Compound  System  Theory  Remark  Result
OH-terminated α-cristobalite SiO<sub>2</sub>(101) with 4.9 single Si-OH groups per nm²  band of the C-C stretch of CH2 bonded to C and O (mixed with the rock of CH2 bonded to C and O; one mode per cell) at the reacting site after the step O-HfCl3* + glycol → O-HfCl2(OCH2CH2OH)* + HCl (earlier: HfCl4 binds at O-H and loses Cl as HCl), supercell cross-section 1.6 nm²  r2SCAN+rVV10  not checked against measurements; the product may have lower forms  infrared band strength per cell for out-of-plane polarisation 16 km/mol
(2×1)-reconstructed Si(100) surface with each dimer atom capped by a single H  band of the symmetric stretch of H bonded to two B (the lower in wavenumber of 2 such; one mode per cell) at the reacting site after the step Si-H* + B2H6 → Si-B2H5* + H2, supercell cross-section 1.2 nm²  DFT-PBEsol  not checked against measurements; the product may have lower forms; rough, from few k-points  IR intensity per cell summed over both in-plane directions 20 km/mol
hydroxylated monoclinic HfO2(-111), with 2.3 terminal OH and 2.3 bridging OH per nm²  band of the torsion of OH bonded to Hf (one mode per cell) at the reacting site before the step O-H* + O-MoO2Cl* → (O)2MoO2* + HCl (earlier: MoO2Cl2 binds at O-H and loses Cl as HCl), 1.3 nm² cell  rev-vdW-DF2  not checked against measurements; other bonds also changed, which the equation doesn't show  infrared band strength per cell for out-of-plane polarisation 57 km/mol
amorphous InGaZnO<sub>4</sub> with 6.9 OH/nm²  band of the Ga-O stretch of OH bonded to Ga (one mode per cell) at the reacting site before the step O-H* + O-SiH3* → (O)2SiH2* + H2 (earlier: SiH3(NiPr2) binds at O-H and loses NiPr2 as HNiPr2), supercell cross-section 1.2 nm²  DFT-PBEsol  not checked against measurements; one small patch, and a learned potential made the glass  infrared band strength per cell for out-of-plane polarisation 10 km/mol
β-Si<sub>3</sub>N<sub>4</sub>(0001) with NH<sub>2</sub> and NH coverages of 6.0 and 6.0 nm⁻²  band of the bend of CH bonded to two C and Hf (mixed with the C-C stretch of CH bonded to two C and Hf; C-C stretch of CH3 bonded to C; the highest in wavenumber of 5 such; one mode per cell) at the reacting site after the step N-H* + Hf(MeCp)2Me(OMe) → N-Hf(MeCp)2(OMe)* + CH4, supercell cross-section 1.5 nm²  r2SCAN+rVV10  not checked against measurements; the product may have lower forms  infrared band strength per cell for out-of-plane polarisation 0.5 km/mol
bare In<sub>2</sub>O<sub>3</sub>(111) (bixbyite, Ia-3)  band of the skeletal bend at Mo bonded to Cl and three O (mixed with the skeletal bend at In bonded to six O; one mode per cell) at the reacting site after the step MoO2Cl2 → MoO2Cl* + Cl*, supercell cross-section 1.8 nm²  DFT-PBEsol  not checked against measurements; other bonds also changed, which the equation doesn't show; the product may have lower forms; rough, from few k-points  IR intensity per cell summed over both in-plane directions 7.4 km/mol